First-principles data

With r2SCAN+rVV10, we obtain for the point defect Fe_i[0] in Fr2NaFeCl6 (Fm-3m, No. 225) (30-atom supercell, referenced to the pure elements) (remark: doubtful: it includes the strain energy of another functional's geometry) an energy of formation of 0.83 eV.
Calculations on the point defect O_N in Ti3CAsN (P-3m1, No. 164) (sublattice concentration 1/8) with PBEsol yield an average DOS within approximately ±0.4 eV of the Fermi level of 0.426 states/eV per atom.
Calculations on a slab cut parallel to the (10-10) plane of La3Pd6Zn2Al (thickness: approx. 10 Å, indexing: ordered cell, substitution: Sc for outermost La) with HSE06 yield a theoretical electronic band gap of 0.00 eV.
Calculations on the point defect Zn_Mo in epsilon-molybdic oxide (12.5% Zn substitution) with HSE06 yield a theoretical electronic gap between occupied and empty levels of 1.538 eV, a net spin magnetisation per cell of 4 μB and a largest atomic spin magnetic moment of 1.652 μB.
Calculations on 1T-Li2NiO2 with PBEsol (remark: doubtful: two programs disagree under PBEsol) yield a theoretical electronic band gap of 1.04 eV.
Calculations on Mg substituting for Cr (4-fold site) in Cr23C6 (Fm-3m) (1 in 23) with PBEsol yield a substitution energy of 1.57 eV.
Calculations on Bi3SbS2Te4 (Pm) with PET-OMAD-S+D3(BJ) (machine-learned potential) yield a polycrystalline shear modulus in the Voigt-Reuss-Hill approximation of 21.88 GPa, a VRH Young's modulus of 56.38 GPa and a Poisson's ratio from the Hill-averaged bulk and shear moduli of 0.288.
Calculations on MoTlO4 (Cmmm, No. 65) with AM05 (remark: doubtful: it relaxed to a cell whose proportions differ from the given one's by over 8%) yield an average DOS within approximately ±0.4 eV of the Fermi level of 0.330 states/eV per atom and a largest atomic spin magnetic moment of 0.000 μB.
Calculations on O substituting for C in Ta2GaC MAX phase (P63/mmc) (1 in 8) with r2SCAN yield a lattice parameter a of 3.076 Å, a cell parameter along the c axis of 13.76 Å, an average distance from the dopant site to its 6 nearest neighbors of 2.246 Å and a relative change in volume per atom of -0.535 %.
Calculations on the point defect In_Y[0] (next to 2 In and 4 Se) in Y5InSe4 (I4/m, No. 87) (30-atom supercell, referenced to the pure elements) with SevenNet-0 (machine-learned potential) yield an energy of formation of 1.42 eV.
With HSE06, we obtain for a (010)-oriented surface of lithium orthotantalate (Li3TaO4) (C2/m, No. 12) (6.1 Å thick film) a mean distance to the closest neighbouring atom of 1.902 Å, a slab thickness d between the centres of the outermost atoms of 5.178 Å and a shortest interatomic distance of 1.816 Å.
Calculations on Na2SnI3Cl (Amm2, No. 38) with PBEsol yield a longitudinal sound velocity vl (polycrystalline) of 2.378 km/s, a transverse wave speed cT in a polycrystalline solid of 1.335 km/s and a Debye temperature from elastic constants of 135.3 K.